DFT results

formula & case & functional & remark & result \\
\hline
α-cristobalite SiO$_2$(101) with a single-silanol density of 4.9 nm⁻² & band of the rock of CH3 bonded to C (mixed with the C-O stretch of O bonded to Al and C; the 2nd highest in wavenumber of 3 such; one mode per cell) at the reacting site after the step O-SiMe3* + AlMe2(OiPr) → O-AlMe(OiPr)* + SiMe4 (earlier: SiMe3(NMe2) binds at O-H and loses NMe2 as HNMe2), 1.6 nm² surface cell & rev-vdW-DF2 & not checked against measurements; the product may have lower forms & infrared intensity (per cell, field normal to the surface) 5.3 km/mol \\
H/Si(001)-(2×1) & band of the scissor of SiH2 bonded to two Si (one mode per cell) at the reacting site before the step H* + H* → H2(g) (with both atoms from the first of two neighbouring top atoms that aren't dimerised (SiH-H and GeH-H); each site atom also has an outer H), 2.4 nm² surface cell & r2SCAN+rVV10 & not checked against measurements & infrared intensity (per cell, field normal to the surface) 16 km/mol \\
β-Si3N4(0001) with 6.0 NH2 and 6.0 NH per nm² & band of the scissor of NH2 bonded to Si (3 modes per cell) at the reacting site after the step N-H* + SiMe3(NMe2) → N-SiMe2(NMe2)* + CH4, 1.5 nm² cell & DFT (PBEsol) & not checked against measurements; the product may have lower forms; rough, from few k-points & infrared intensity (per cell, summed over both in-plane directions) 17 km/mol \\
hydroxylated m-HfO$_2$(-111) (2.3 terminal OH and 2.3 μ-OH per nm²) & band of the symmetric Si-C stretch of CH3 bonded to Si (one mode per cell) at the reacting site after the step O-H* + SiMe3Cl → O-SiMe3* + HCl, 1.3 nm² surface cell & DFT (PBEsol) & not checked against measurements; the product may have lower forms & infrared intensity (per cell, field normal to the surface) 0.6 km/mol \\